First-principles data

GaLa₃Te₂ (space group C2/m) | HSE06 | average volume per atom 33 Å3/atom